{"formula": "splitting of Ir(CH₂CHCH₂)₃* into Ir(CH₂CHCH₂)₂* and CH₂CHCH₂* on the (111) face of iridium with preadsorbed oxygen at 5.0 × 10¹⁴ cm⁻²", "case": "simulation cell of 1.61 nm² in the surface plane", "xc": "harmonic transition-state theory on rev-vdW-DF2", "remark": "this method missed its lab check on clean surfaces' barriers; any barrier to entering the layer is left out; DFT didn't follow the whole path; may be too fast, as any rise to the separated fragments isn't counted", "log₁₀ of the reaction probability per gas-surface collision at 300 °C, without blocking by the layer": 0.0}
{"formula": "surface reaction CH₃OH* → CH₃O* + H* over Rh(211) in the presence of 1.7 adsorbed acac groups per nm²", "case": "1.78 nm² cell, acac: acetylacetonate", "xc": "harmonic transition-state theory on r2SCAN+rVV10//rev-vdW-DF2", "remark": "the same calculation in rev-vdW-DF2 missed its lab check on clean surfaces' barriers; the barrier may be too high, as the path starts above the reactants' lowest state; any barrier to entering the layer is left out; the slab's lower magnetic state isn't used", "log₁₀ of the reaction probability per gas-surface collision at 300 °C, without blocking by the layer": 0.0}
{"formula": "reaction chd* → cyclo[CH2CHCHCHCHCH]* + H* on Mo(110) precovered with 2.3 (EtCp) per nm²", "case": "1.75 nm² cell, chd: 1,3-cyclohexadiene", "xc": "harmonic transition-state theory on rev-vdW-DF2", "remark": "this method missed its lab check on clean surfaces' barriers; any barrier to entering the layer is left out; may be too fast, as any rise to the separated fragments isn't counted", "log₁₀ of the reaction probability per gas-surface collision at 300 °C, without blocking by the layer": 0.0}
{"formula": "CH₃OH(ads) → CH₃O(ads) + H(ads) on Ru(0001) with 1.3 nm⁻² of preadsorbed 2,4-dimethylpentadienyl", "case": "1.59 nm² cell, dmpd: 2,4-dimethylpentadienyl", "xc": "harmonic transition-state theory on optB88-vdW//rev-vdW-DF2", "remark": "the same calculation in rev-vdW-DF2 missed its lab check on clean surfaces' barriers; any barrier to entering the layer is left out", "log₁₀ of the reaction probability per gas-surface collision at 300 °C, without blocking by the layer": -1.0}